Simulation summary

At the DD-RSH-CAM level, triclinic C₁₀H₆N₂O₄ [P1̄] (at 1.5 gigapascals) shows a calculated bandgap energy of 3.81 eV. According to optB88-vdW, tetragonal Nb₂CoIrSi₂ [P4̄m2] has a calculated bandgap energy of 0.45 eV.